Calculated properties

According to HSE06+D3, HfMo2S8 (No. 164) has a calculated band-gap energy of 1.23 eV. According to SevenNet-0 (machine-learned potential), Al2Ga3N2P3 (No. 8) has a GH of 33.69 GPa, a Young's modulus (Voigt–Reuss–Hill average) of 88.79 GPa, a VRH Poisson's ratio of 0.318, an empirical-model Hv of 5.087 GPa, a polycrystalline longitudinal sound velocity of 5.797 km s⁻¹ and a transverse elastic wave velocity in the polycrystal of 2.995 km s⁻¹. At the DFT (PBEsol) level, Cu4LuYZr6 (No. 107) shows an atomic volume of 19.5 Å^3/atom. According to DFT (PBEsol), CoIrZn2 (No. 123) (remark: doubtful: it relaxed to a cell whose proportions differ from the given one's by over 8%) has a N(E) within ~0.2 eV of EF of 1.192 states/eV per atom, a ⟨vF⟩ of 2.724 10⁵ m/s, a spin polarization near EF of -64.07 % and a highest spin magnetic moment among all atomic sites of 0.874 μB.